| crystal | space group | case | theory | remark | result |
|---|---|---|---|---|---|
| gas-phase dissociation Ga(EtCp)Me → Ga(EtCp) + CH3 | - | - | PBE0-D3(BJ)//ωB97X-D3(BJ) | not checked against measurements | dissociation energy at 0 K 0.35 eV |
| one Li atom on free-standing monolayer 1T-HfSe2 with two Se vacancies, one in each face and as close as they can be | - | - | RPBE on r²SCAN+rVV10 geometries | the same calculation in r2SCAN+rVV10 missed its lab check; the empty opening is metastable | binding energy at the global-minimum site with respect to the free atom, positive if bound 2.10 eV; energy of the transition state for crossing the sheet, with the free atom as zero -0.97 eV; ΔE<sub>min</sub> (ref. adatom on pristine sheet) 0.35 eV; energy change from an adatom on the pristine sheet to the transition state for crossing the sheet 1.47 eV |
| Ru adatom on a free-standing 1T-HfSe<sub>2</sub> monolayer with a nearest-neighbour Se divacancy across the layer, one vacancy in the top and one in the bottom face | - | - | rev-vdW-DF2 on r²SCAN+rVV10 geometries | not checked against measurements; the empty opening is metastable; leaving the opening costs more | energy barrier for passing through the monolayer from the landing site 1.23 eV |
| reaction AlH(Me-amd)* → Al(Me-amd)* + H* on Al/Ni-terminated NiAl(110) | - | Me-amd: N,N'-dimethylacetamidinate | harmonic transition-state theory on rev-vdW-DF2 | this method missed its lab check on barriers | log10 k<sub>f</sub>(200 °C) in s⁻¹ 12.1; log10 k<sub>f</sub>(300 °C) in s⁻¹ 12.3; log10 k<sub>f</sub>(400 °C) in s⁻¹ 12.5; log10 of the reverse rate constant in s⁻¹ at 300 °C, per site at unit coverages 11.4 |
| bare Pt(111) | - | O atom (in O3Ru; bonded to Ru, and to Pt of the surface; one of 2 alike) of the adsorbed product of the step RuO4 → RuO3* + O*, coverage 0.94 per nm² | r²SCAN+rVV10 | the program warned about the relaxation's electronic state; the product may have lower forms | O–Ru bond length 1.78 Å; interatomic distance of the O-Pt bond (adsorbate to substrate) 2.02 Å; Δz above the uppermost heavy atom of the adsorbate-free surface 2.1 Å |
| CoSi<sub>2</sub> (cobalt silicide) | #225 | off-center F_Si | r²SCAN | not checked against measurements | formation energy relative to the most stable F site in the extreme Co-rich limit, where a native defect has zero formation energy 0.76 eV; formation energy relative to the most stable F site in the extreme Si-rich limit, where a native defect has zero formation energy 2.16 eV; relative formation energy of F (most stable site = 0) at chemical potentials midway between the two limits 1.46 eV |
| Al-for-Si substitution at the (101) twin interface in MnP-type NiSi | - | substitutional at a Si site 0.3 Å from the GB plane, one solute per 1.01 nm² | r²SCAN | not checked against measurements | segregation energy from substitutional solution in the NiSi bulk (negative when the solute is bound) 0.23 eV |
| Sn<sub>2</sub>F<sub>4</sub> as a crystalline solid | - | molecules joined by long bonds, space group C2/c, 4 formula units per primitive cell | rev-vdW-DF2 | this method missed its lab check on differences between like compounds; melting and decomposition are ignored; this functional's sublimation energies depend on the pseudopotentials | log₁₀(P<sub>sat</sub>/Pa) at 25 °C -13.3; log₁₀(P<sub>sat</sub>/Pa) at 350 °C 1.1; log₁₀(P<sub>sat</sub>/Pa) at 400 °C 2.1; log₁₀(P<sub>sat</sub>/Pa) at 450 °C 2.9; sublimation temperature at 1 Torr vapor pressure 676 K |
| CuCl(s) | F-43m | etch reaction CuCl(s) + CH3COOH(g) → Cu(CH3COO)(g) + HCl(g) | r²SCAN+rVV10 | - | overall reaction energy per atom removed 3.40 eV |
| amorphous 5:1:3 indium-gallium-zinc oxide | - | O atom (bonded to 2 In and 2 Zn; 3.19 Å from the defect) at an O vacancy holding two H (charge 0; as two H on metals; the missing O was bonded to 3 In and 1 Ga; nearest metals Ga at 1.9 Å, In at 2.3 Å, In at 2.3 Å, In at 2.4 Å and In at 3.5 Å) | HSE06 on r²SCAN geometries | such values missed their lab check; a learned potential made the glass | ¹⁷O quadrupolar coupling constant C_Q -3.10 MHz |
| Ga dangling bond (backed by three N) with added F near the interface of Al2SiO5 on GaN(0001) | - | 0.8 Å deep in GaN, interface 1, Ga-face (0001) GaN/Al<sub>2</sub>SiO<sub>5</sub> | r²SCAN | one site in one model; shallow levels aren't counted; a lower structure may be missing; the passivant also bonds to other atoms | stable charge state for E<sub>F</sub> from E<sub>V</sub> to E<sub>C</sub> in GaN 0.00 e |
| HfSi<sub>2</sub> (hafnium silicide) | #63 | Cl at an interstitial site | r²SCAN | a host atom left its site as it relaxed; another form has nearly the same energy | relaxation volume in a 216-site supercell 25.7 Å³; minimum interatomic distance between the defect atom and Hf 2.40 Å; Q<sub>Bader</sub>(Cl), defect atom -0.82 e |
| cyclo[CH<sub>2</sub>CH<sub>2</sub>CH<sub>2</sub>CH<sub>2</sub>CH<sub>2</sub>](ads) on Rh(211) | - | - | detailed balance with unit sticking on r²SCAN+rVV10//rev-vdW-DF2 | the same calculation in rev-vdW-DF2 missed its lab check on binding energies; the slab's lower magnetic state isn't used | log₁₀ of the desorption rate coefficient in s⁻¹ at 200 °C 6.8; log₁₀ of the desorption rate coefficient in s⁻¹ at 300 °C 8.4; log₁₀ of the desorption rate coefficient in s⁻¹ at 400 °C 9.5 |
| clean Ru(0001) | - | reaction RuCp2 → Ru(C5H5)* + C5H5* (dissociative adsorption), periodic surface cell, 1.01 nm² | RPBE//r²SCAN+rVV10 | not checked against measurements | reaction energy from separated reactants to product -0.64 eV; E(product, best site found) − E(separated reactants) -0.98 eV |
| m-HfO<sub>2</sub> (-111) slab in vacuum (P21/c, 8 cation layers) | - | bare surfaces | r²SCAN+rVV10 | not checked against measurements | vertical distance from cation layer 1 to cation layer 2, counted from the surface and averaged over the upper and lower faces 3.150 Å; vertical distance from cation layer 2 to cation layer 3, counted from the surface and averaged over the upper and lower faces 3.138 Å; vertical distance from cation layer 3 to cation layer 4, counted from the surface and averaged over the upper and lower faces 3.137 Å; vertical distance from cation layer 4 to cation layer 5, counted from the surface and averaged over the upper and lower faces 3.136 Å |
| methylated amorphous SiO2 (a model of SiOCH), with 2.8 Si-CH3 and 1.4 OH per nm² | - | reaction O-[C3H9Si]* + RuCpEt(CO)2 → O-Ru(C5H5)(CO)2* + [C3H9Si]Et (RuCpEt(CO)2 = dicarbonyl(cyclopentadienyl)(ethyl)ruthenium) at a full inhibitor layer of (dimethylamino)trimethylsilane (bound by SiMe3(NMe2) + H* → SiC3H9* + C2H7N; 0.7 per nm²), 1.45 nm² cell, gas at 10 Pa | transition-state theory on HSE06-D3(BJ)//r²SCAN+rVV10 | not checked against measurements; a higher saddle may lie on the way; a spectator ligand has slipped on or left its metal; one patch of a glass that a learned potential made; the slab may have a lower form; with estimated vibrations | log10(r<sub>net</sub> / s⁻¹) per site at 150 °C, competing reactions neglected -38.6; log10(r<sub>net</sub> / s⁻¹) per site at 250 °C, competing reactions neglected -31.5; log10(r<sub>net</sub> / s⁻¹) per site at 350 °C, competing reactions neglected -26.7 |